Within rSCAN, beta-K2CO3 in C2/c (remark: doubtful: it includes the strain energy of another functional's geometry) is found to have a relative energy vs. the P63/mmc polymorph of -12.97 meV atom⁻¹.
Within r2SCAN meta-GGA, rock-salt HfN (remark: doubtful: it includes the strain energy of another functional's geometry) is found to have a relative energy vs. the P63/mmc polymorph of -17.84 meV atom⁻¹.
Within SevenNet-l3i5 (machine-learned potential), WC-type NbN in P-6m2 is found to have a relative energy vs. the P63/mmc polymorph of -40.31 meV atom⁻¹.
Within r2SCAN meta-GGA, ScN in P-6m2 (remark: doubtful: it includes the strain energy of another functional's geometry) is found to have a relative energy vs. the P63/mmc polymorph of 428.7 meV atom⁻¹.
C15 MgZn2 in Fd-3m (started as R32) was studied in PET-OMAD-S (machine-learned potential), where its relative energy vs. the P63/mmc polymorph equals 10.24 meV atom⁻¹.
Within rigid-ion Morse (force field), anatase-type SnO2 in I41/amd is found to have a relative energy vs. the P63/mmc polymorph of -426.9 meV atom⁻¹.
Within DFT-LDA, GeC in P-6m2 (remark: doubtful: it includes the strain energy of another functional's geometry) is found to have a relative energy vs. the P63/mmc polymorph of 651.9 meV atom⁻¹.
V3Ga in Cmmm was studied in DFT-LDA (remark: doubtful: it includes the strain energy of another functional's geometry), where its relative energy vs. the P63/mmc polymorph equals 6.31 meV atom⁻¹.